First-principles data

Compound & Space group & Case & Theory & Remark & Result \\
\hline
wurtzite GaN & #186 & Mg$_{\mathrm{i}}$ defect, defect charge of +2 & PBEsol (partly with r2SCAN force constants) + T-matrix & not checked against measurements; the defect's scattering is probably a little low; a charged defect's resonance can depend on the cell's size & lowest-lying phonon scattering resonance frequency, phase-shift derived, sharp or broad 3.8 THz \\
Nb & #229 & H interstitial at the 1/2⟨111⟩ edge dislocation, slip vector 1/2⟨111⟩ on (110), line sense along ⟨112⟩, one defect per 8.0 Å of dislocation length & GGA-PBEsol & - & separation between the most favourable binding site and the centre of the dislocation core 2.4 angstrom \\